Simulation summary

crystal & space group & system & functional & formation energy per atom [eV per atom] \\
\hline
rhombohedral Bi$_2$InTe$_3$ & R$\bar{3}$m, #166 & - & r2SCAN+rVV10 & -0.3 \\
cubic Ta$_{26}$Ge & Im$\bar{3}$m, #229 & without spin polarization & r²SCAN & 0.0 \\